Calculated properties

We ran PET-OMAD-S+D3(BJ) (machine-learned potential) on trigonal MgHg2Zn5Se8 (No. 156) and found that its bulk modulus is 61 GPa.
We ran PBEsol on orthorhombic GaAl5As6 (No. 21) and found that its bulk modulus is 72 GPa.
We ran PET-MAD-S 1.6 (machine-learned potential) on orthorhombic RbK2H3 (No. 71) and found that its bulk modulus is 12 GPa.
When trigonal YIrCoO6 (No. 149) is calculated with MACE-MPA-0 (machine-learned potential) (remark: not the ground state), the bulk modulus is 136 GPa.
When hexagonal AgZn5 (No. 189) is calculated with PBEsol, the bulk modulus is 104 GPa.
When K2CdThS4 (P2/m) is calculated with PBEsol, the bulk modulus is 42 GPa.
When monoclinic MgBiS2Br (No. 12) is calculated with HSE06, the bulk modulus is 36 GPa.
When cubic Ba3SiO5 (tribarium silicate) (No. 215) is calculated with rigid-ion Morse (force field), the bulk modulus is 60 GPa.
When NiCuAl2 (Cm) is calculated with SevenNet-0 (machine-learned potential), the bulk modulus is 136 GPa.
When Ba3La (Fm-3m) is calculated with AM05, the bulk modulus is 12 GPa.
When Nb4Cu3 (P6/mmm) is calculated with PBEsol, the bulk modulus is 188 GPa.
We ran PBEsol on rhombohedral Sc2InSe (No. 160) and found that its bulk modulus is 74 GPa.
When Cu2AgVTe4 (P-42m) is calculated with PET-OMAD-S (machine-learned potential), the bulk modulus is 25 GPa.
When monoclinic MgCdHgS3 (No. 8) is calculated with PET-OMAD-S (machine-learned potential), the bulk modulus is 58 GPa.
When monoclinic CsRbAuSb (No. 11) is calculated with SevenNet-0+D3(BJ) (machine-learned potential) (remark: doubtful: it relaxed to a cell whose proportions differ from the given one's by over 8%), the bulk modulus is 17 GPa.
When Ba2AuCu (P4/mmm) is calculated with PET-MAD-S 1.6 (machine-learned potential), the bulk modulus is 28 GPa.
When tetragonal BaMgHfSe4 (No. 125) is calculated with PBEsol, the bulk modulus is 26 GPa.
When monoclinic YCuZn (No. 12) is calculated with MACE-MPA-0 (machine-learned potential), the bulk modulus is 68 GPa.
We ran PET-OMat-S (machine-learned potential) on orthorhombic Rb2PdTeSe (No. 44) and found that its bulk modulus is 23 GPa.
When trigonal AsSeBr (No. 156) is calculated with PET-OMat-S+D3(BJ) (machine-learned potential), the bulk modulus is 16 GPa.
We ran PET-OMat-S (machine-learned potential) on rhombohedral Ag3TeSe3Br (No. 160) and found that its bulk modulus is 30 GPa.
When Ta5Mo2 (I4/mmm) is calculated with PBEsol, the bulk modulus is 226 GPa.
When triclinic CaReBr5Cl (No. 1) is calculated with rVV10 (remark: not the ground state), the bulk modulus is 15 GPa.
We ran PET-MAD-S 1.6+D3(BJ) (machine-learned potential) on monoclinic MgCd3STe3 (No. 6) and found that its bulk modulus is 43 GPa.
We ran PBEsol on cubic CsRbV2N4 (No. 216) and found that its bulk modulus is 112 GPa.
We ran PBEsol on SnGe4Pb (P3m1) and found that its bulk modulus is 51 GPa.
When tetragonal SrTiPt2Sn (No. 119) is calculated with PBEsol, the bulk modulus is 114 GPa.
When AgCuAl (I4mm) is calculated with PBEsol, the bulk modulus is 130 GPa.
We ran PBEsol on tetragonal CaLaTi4Ir6 (No. 139) and found that its bulk modulus is 174 GPa.
We ran PBEsol on trigonal Ga2AlAsN2 (No. 156) and found that its bulk modulus is 116 GPa.
We ran PBEsol on tetragonal Li2RaSiSe4 (No. 121) and found that its bulk modulus is 37 GPa.
When rhombohedral Ba3Sc4O9 (No. 148) is calculated with MACE-MPA-0 (machine-learned potential), the bulk modulus is 120 GPa.